First-principles data

Rb2Zr(IO3)6 in R-3, for T = 600 K
functional: r2SCAN meta-GGA
force from third-order IFCs as % of that from second-order IFCs at classical thermal displacements: 23
percentage share of four-phonon interactions in the scattering of heat-conducting phonons: 22
coherence contribution to lattice thermal conductivity in percent: 59

HoWO4Cl in C2/m, electron transport
functional: HSE06 hybrid DFT
Seebeck coefficient (1e+18 cm⁻³ doping, 600 K): -614 μV K⁻¹
Seebeck coefficient (1e+19 cm⁻³ doping, 600 K): -416 μV K⁻¹
Seebeck coefficient (1e+20 cm⁻³ doping, 600 K): -224 μV K⁻¹
Seebeck coefficient (1e+21 cm⁻³ doping, 600 K): -71 μV K⁻¹

Al(SO4)F in C2/c
functional: r2SCAN meta-GGA
electronic dielectric constant: 2.40
ionic permittivity: 3.13
n: 1.55
birefringence magnitude: 0.042
below-gap reflectance: 0.046
electronic contribution to the polarizability: 5.81 Å³ per formula unit

LuGaO3 in P63/mmc, electron transport
functional: r²SCAN with spin–orbit coupling
Seebeck coefficient (1e+18 cm⁻³ doping, 900 K): -501 μV K⁻¹
Seebeck coefficient (1e+19 cm⁻³ doping, 900 K): -306 μV K⁻¹
Seebeck coefficient (1e+20 cm⁻³ doping, 900 K): -134 μV K⁻¹

VPS4 in C2/m
functional: r²SCAN+rVV10
distance between the nearest phosphorus and sulfur atoms: 2.03 Å
distance between the nearest vanadium and sulfur atoms: 2.39 Å

c-boron monoarsenide
functional: r2SCAN meta-GGA
vibrational Helmholtz free energy at 50 K: 82 meV/atom
vibrational Helmholtz free energy at 100 K: 81 meV/atom
vibrational Helmholtz free energy at 200 K: 74 meV/atom
vibrational Helmholtz free energy at 298 K: 62 meV/atom
vibrational Helmholtz free energy at 600 K: -10 meV/atom
vibrational Helmholtz free energy at 1000 K: -158 meV/atom

orthorhombic perovskite ScVO3
functional: r²SCAN+U and HSE06
electronic dielectric constant: 5.00
ionic permittivity: 15.9
n: 2.24
birefringence magnitude: 0.207
below-gap reflectance: 0.146
electronic contribution to the polarizability: 7.05 Å³ per formula unit

Cs3AlGe2O7 in C2/c
functional: r2SCAN meta-GGA
static εr: 7.3